Simulation summary

- β-tin (I4₁/amd, no. 141), (100) surface, 17.8 Å film: DFT-LDA (remark: doubtful: it includes the strain energy of another functional's geometry) surface energy 0.60 J/m² [expt.: Sn (I41/amd): mean surface energy = 0.685 J/m² (at the melting point)]
- trigonal Mg₄S₃Te (P3m1, no. 156), (112̄0) surface, 8.3 Å film: PET-OMat-S (machine-learned potential) surface energy 0.36 J/m²
- monoclinic tantalum diarsenide (C2/m, no. 12), (100) surface, 8.1 Å film: DFT (PBE) (remark: doubtful: it includes the strain energy of another functional's geometry) surface energy 1.45 J/m²
- D022 vanadium trialuminide, (100) surface, 3.7 Å film: r2SCAN meta-GGA (remark: doubtful: it includes the strain energy of another functional's geometry) surface energy 1.97 J/m²